DFT results

## AlInMgS₄ (P222, orthorhombic)
AM05 results
remark: doubtful: it includes the strain energy of another functional's geometry
energy of mixing from MgIn2S4 and MgAl2S4 in the P-42m structure: -4.456 meV/atom